We ran DFT-LDA on Zn incorporated on the Ga sublattice (site 7 of 8) in Ga8Se5S3 in P3m1, #156 (1 out of 24) (remark: doubtful: it includes the strain energy of another functional's geometry) and found that its substitution energy is 0.9 eV. When S substituting for Se (next to 3 Cd and 3 Sn) in SnCd2Se2Te in P3m1 (1 in 8) is calculated with DFT (PBEsol), the density of states within about 0.4 eV of the Fermi level is 0.135 states/eV per atom. We ran DFT-LDA on a sheet of AuScSSe in P3m1 (1 layer) (remark: doubtful) and found that its electron affinity is 5.2 eV. When Cl incorporated on the S sublattice (site 2 of 7) in Zn8S7Se in P3m1, #156 (with 14.3% chlorine) is calculated with DFT-LDA (remark: doubtful), the net spin moment of the cell is 0.218 μB and the largest spin moment on one atom is 0.069 μB. When Sn2GeSiO8 in C2/m, #12 is calculated with DFT (r2SCAN), the calculated widest gap near the Fermi level is 2.266 eV and the calculated gap between filled and empty levels is 2.266 eV. When Zn2Cd4Se3Te3 in Cm is calculated with DFT (PBEsol) (remark: doubtful: the gap is so narrow that the bands may be inverted), the hole mass (harmonic mean over directions) is 0.128 m_e. When the (110) facet of IrCoCdSi in P4mm, #99 (thickness t = 6.0 Å) is calculated with optB88-vdW, the net moment is 0.1 μB per atom. When Zr2Co2In in P4/mbm is calculated with DFT (PBEsol), the energy of formation is -0.4 eV per atom. When a sheet of SiSSe in P3m1 (2 layers) is calculated with PBEsol+D3(BJ), the hole mass (harmonic mean over directions) is 0.384 m_e. We ran DFT (r2SCAN) on tetratantalum hafnium pentacarbide (HfTa4C5) in R-3m, #166 and found that its lattice constant a is 3.179 Å and its lattice constant c is 38.89 Å. When a 2D form of FeC2N2S2 in C2/m, #12 (2-layer slab) is calculated with r2SCAN+rVV10, the net moment is 0.6 μB per atom. We ran DFT-LDA on MgSnCS in R3m, #160 and found that its energy of formation is 0.3 eV per atom. We ran r2SCAN+rVV10 on the (100) surface of CrMnB8 in C2/m (8.1 Å film) and found that its work function is 5.5 eV. When the (001) facet of orthorhombic TiNiSi (thickness t = 10.5 Å) is calculated with DFT (PBE), the surface energy is 2.6 J/m². We ran EAM (force field) on the (010) facet of Fe3Co in Cmmm, #65 (thickness t = 4.0 Å) and found that its surface energy is 1.6 J/m². We ran DFT (r2SCAN) on the (001) facet of B20 manganese monosilicide (thickness t = 11.2 Å) (remark: doubtful: it includes the strain energy of another functional's geometry) and found that its surface energy is 1.9 J/m².